Simulation summary

[ωB97X-D3(BJ)] gaseous MoSF4⁻, doublet, anion of: tetrafluorosulfidomolybdenum: Mo-S distance = 2.097 Å, Mo-F distance (center to ligand) = 1.905 Å, smallest F-Mo-F angle = 84 degrees, largest F-Mo-F angle = 142 degrees, F-Mo-S angle = 109 degrees